Computed values

At the DFT-PBEsol level, a neutral Ga vacancy defect (Vac(Ga)) (11-fold site) in Pt2Ga3 [P-3m1, #164] (30-atom cell) shows a density of electronic states g(E) within roughly 0.4 eV on either side of the Fermi level of 0.270 states/eV per atom.

At the DFT-PBEsol level, TaMo2 [Cmcm] shows a ΔHf of -0.2 eV per atom.